Calculated properties

* Pd3Ge4 in R-3m, (11-20) surface: RPA, on RPBE's structures hydrogen adsorption energy in the random phase approximation -0.03 eV
* YPtAl(010) surface in Pnma: RPA, on RPBE's structures hydrogen adsorption energy in the random phase approximation -0.73 eV
* DyPd5Ge in P4/mmm, (001)-oriented surface: RPA, on RPBE's structures hydrogen adsorption energy in the random phase approximation -0.41 eV, RPA adsorption energy of CO -0.87 eV, RPA adsorption energy of H relative to that of CO 0.46 eV
* L12 Pt3Sn in Pm-3m, (111) surface: RPA, on RPBE's structures hydrogen adsorption energy in the random phase approximation -0.71 eV, RPA adsorption energy of CO -1.29 eV, RPA adsorption energy of H relative to that of CO 0.58 eV